Simulation summary

harmonic transition-state theory on RPBE//rev-vdW-DF2 gives CH3CH(CH3)O(ads) → CH3C(CH3)O(ads) + H(ads) on the Rh(111) surface a log₁₀ of the forward rate constant k_f (s⁻¹) at 200 °C of 6.2, a log₁₀ of the forward rate constant k_f (s⁻¹) at 300 °C of 7.3, a log₁₀ of the forward rate constant k_f (s⁻¹) at 400 °C of 8.2 and a log10(k_rev/s⁻¹) at 300 °C, per site at unit coverages of 7.7. rev-vdW-DF2//r2SCAN+rVV10 gives the reaction In(CH3COO)* + CH3COOH(g) → In(CH3COO)2* + H* (on O) at a top In atom (originally bonded to 5 O) on clean In2O3(111), bixbyite (D5_3) structure (A = 1.78 nm² per surface cell) (remark: not checked against measurements; a state may be metastable) a ligand-uptake reaction energy of -0.73 eV. r2SCAN+rVV10 predicts that perovskite SrTiO3 with 1 C for Ti in 8 formula units (stress-free, space group P1) (remark: not checked against measurements) has a maximum oxygen offset with respect to its site in the ideal structure of 0.47 Å. r2SCAN+rVV10//rev-vdW-DF2 gives CH3C(CH)CH2* on Al/Rh-terminated RhAl(110) (remark: the same calculation in rev-vdW-DF2 missed its lab check) a reaction energy of formation from gaseous CH4 and gaseous H2 of 3.89 eV. r2SCAN-D4//ωB97X-D3(BJ) predicts that the gas-phase dissociation SH(NEtMe) → SH + NEtMe (remark: not checked against measurements) has a dissociation energy at 0 K of 2.25 eV. transition-state theory on rev-vdW-DF2//r2SCAN+rVV10 gives MoCl5 adsorbed on a full inhibitor layer of acetic acid (bound by AcOH + OH* → C2H3O2* + H2O; 3.8 per nm²), less one molecule per cell, on disordered RuO2 adlayer on Ru(0001) with surface OH coverage of 3.8 per nm² (model of native RuOx on Ru) (cell footprint 1.57 nm², gas pressure set to 10 Pa) (remark: not checked against measurements; its electronic state is in doubt; one patch of a glass that a learned potential made; the reference layer relaxed to a lower form; with estimated vibrations) a log10 of the equilibrium fractional coverage by the intact molecule at 400 °C, ignoring reactions of -3.3. r2SCAN+rVV10 gives tricarbonyl(trimethylenemethane)ruthenium adsorbed on a full inhibitor layer of butanal (bound by butanal → C4H8O*; 0.9 per nm²) on amorphous Si3N4 film surface with NH2 and NH site densities of 4.3 and 4.3 nm⁻², respectively (slab cell with a surface area of 1.16 nm²) (remark: not checked against measurements; one patch of a glass that a learned potential made; the slab has a lower form) a molecular ΔE_ads (negative for binding) of -0.76 eV. rev-vdW-DF2//r2SCAN+rVV10 gives ZrCl4 on GaN(0001) where each top Ga atom carries either OH (three in four) or H2O (one in four) (molecularly adsorbed at 0.95 per nm²) (remark: not checked against measurements; partly dissociated, with a bond stretched by over 18%; the slab has an unscreened polarization field; the surface is metastable, as it has a lower form; at best metastable, as a reacted form is lower in r2SCAN+rVV10) an adsorption energy (negative if bound) of -1.56 eV. RPBE on rescaled r2SCAN geometries predicts that a free-standing 2.28 nm thick (110) film of Cu (Fm-3m) (18 atomic layers, 300 K, current along [001]) (remark: not checked against measurements) has a ballistic conductance per unit width of 27.7 G₀/nm, an area-specific ballistic conductance G_bal/A of 0.919 ×10¹⁵ S/m², an area-normalized ballistic conductance relative to bulk of 0.875 and a (σ/τ)/(σ/τ)_bulk at equal constant τ of 0.787. dielectric-dependent range-separated hybrid r2SCAN predicts that O2-substituted 1T-HfS2 single layer, O2 on the S sublattice, free-standing (remark: a shallow level, mostly set by the cell's size; depends on the cell's size; one charge is never the lowest in HSE06 (negative U); such values missed their lab check) has a (-1/-2) CTL above the VBM of 1.07 eV, a (-1/-2) CTL below the CBM of 1.99 eV and a vacuum-referenced (-1/-2) charge transition level of -6.43 eV. TASK on r2SCAN+rVV10 geometries predicts that an MFM capacitor at V = 0 (film: Pca21 Hf0.5Zr0.5O2 (001), both electrodes: W (110)) (8 cation monolayers, ordered alloy, bcc W epitaxially strained to the film, abrupt interfaces, single domain, cubic fluorite reference for P, modified top interface (outermost cations all Al, 1/2 O vacancies per outermost cation), P directed from the top electrode into the film) (remark: not checked against measurements) has a ΔΦ_Bn (top interface, vs. stoichiometric interface) of 0.87 eV. RPBE//rev-vdW-DF2 gives the reaction Rh(CH2CCH2)(CO)2* → Rh(CO)2* + CH2CCH2* on Si-terminated MnP-type RhSi(011) (axes b < a < c) (remark: this method puts whole depositions too far uphill) an energy of reaction with all species adsorbed separately of -0.06 eV. RPBE + transition-state theory with r2SCAN vibrations predicts that interstitial Al in Al3V (I4/mmm) (D022 structure) (remark: the same calculation in r2SCAN missed its lab check on diffusion in compounds; a lower path may exist) has a lg D of the migrating defect in the [001] direction (c axis), D in cm² s⁻¹, 300 °C of -9.9. r2SCAN predicts that an In atom (bonded to 5 O; to 6 O without the defect; 2.52 Å from the defect) at interstitial H (charge +1; as a hydroxyl; nearest metals Zn at 2.5 Å, In at 2.5 Å, In at 2.7 Å, In at 2.7 Å and In at 2.8 Å) in amorphous In-Zn-O with In:Zn = 1:2 (remark: not checked against measurements; a learned potential made the glass; without the cell's charged background, about 0.2 eV higher per unit of positive charge; with the core hole its sign may differ) has an initial-state In 1s binding energy relative to the average for indium in the defect-free film of 0.43 eV and an In 1s binding energy shift without final-state effects, relative to the same atom in the absence of the defect of 0.27 eV. optB88-vdW//rev-vdW-DF2 predicts that MoO2Br2(ads) → MoO2Br(ads) + Br(ads) on the Mo(321) surface (remark: the same calculation in rev-vdW-DF2 missed its lab check; it probably has a faster way to split; only an estimate, as no saddle converged) has an activation barrier relative to the adsorbed reactant of 0.13 eV and an apparent activation barrier, referenced to the gas-phase reactant of -6.25 eV. rev-vdW-DF2 predicts that Ni(EtCp)2 adsorbed on Ni/Si-terminated NiSi(111) precovered with 2.6 Si per nm² (lateral cell area: 1.54 nm²) (remark: this method missed its lab check on clean surfaces) has an adsorption energy E_ads (negative = bound) of -1.88 eV and an E_ads − E_ads(clean surface), positive if weaker of 0.27 eV.